Computed values

Within r²SCAN+rVV10, the etch step (*N)3Si(NH2) + HF(g) + HF(g) → (*N)2SiF(NH2) + *NH + HF(g) (HF breaking the Si-N back bond, with a second HF as the proton's relay) on β-Si3N4(10-10) with 4.5 NH2 and 4.5 NH per nm² (1.32 nm² cell) is found to have a length of the new Si-F bond in the product of 1.61 Å and a length of the new N-H bond in the product of 1.02 Å.
Within r²SCAN+rVV10, the etch step (*O)3Si(NH2) + HF(g) + NH3(g) → (*O)2SiF(NH2) + *OH + NH3(g) (HF breaking the Si-O back bond, with NH3 as the proton's relay) on α-cristobalite SiO2(101) with 4.9 NH2 per nm² (cell area 1.63 nm²) (remark: the surface is metastable, as it has a lower form) is found to have a length of the new Si-F bond in the product of 1.61 Å and a length of the new O-H bond in the product of 0.97 Å.
Within r²SCAN+rVV10, the etch step (*Ge)(*GeH)(*Si)SiH + HF(g) + H2O(g) → (*Ge)(*GeH)(*Si)SiF + H2(g) + H2O(g) (HF replacing H, with H2O as the proton's relay) on Si0.5Ge0.5(100)-(2×1) with one H per dimer atom (initial first coordination shell of one Si: H, Si, Ge and Ge at 1.49, 2.36, 2.40 and 2.45 Å respectively, in-plane cell area 1.22 nm²) (remark: one random arrangement of the alloy) is found to have a length of the new Si-F bond in the product of 1.61 Å.
The etch step (*O)(*Si)(*SiF)SiF + HF(g) → (*Si)(*SiF)SiF2···*OH (HF adding across the Si-O back bond; O inserted in one of its back bonds) on Si(100)-(2×1), with one F on each dimer atom (1.18 nm² cell) was studied in r²SCAN+rVV10, where its length of the new Si-F bond in the product equals 1.65 Å and its length of the new O-H bond in the product equals 0.98 Å.